Simulation summary

When L12 Fe3Pt (Pm-3m) (+1.2% biaxial strain in the (001) plane) is calculated with DFT-PBE, the magnetic moment per atom is 2.08 μ_B/atom. In experiments on unstrained Fe3Pt (Cu3Au type, Pm-3m), the saturation moment per atom is 2.24 μB (0 K, ordered state). When VLiF3 (#148) is calculated with PBE+U, the magnetic moment per atom is 0.00 μ_B/atom.